Simulation summary

Formula	Symmetry	Case	Method	Remark	Lattice thermal conductivity at 300 K with defect scattering from force-constant changes only (defect mass neglected) [W m⁻¹ K⁻¹]
rutile SnO2	P42/mnm	Fe_{i} center, isotropic average, defect density 1e20 cm-3, +3 charge state, 5 unpaired spins, electron-phonon scattering not included	HSE06 (partly with r2SCAN force constants) + T-matrix and Boltzmann transport	the same calculation in r2SCAN missed its lab check on dopants that give free carriers; the defect's scattering is probably a little low; leaves out scattering by the defect's spin or reorientation	26.5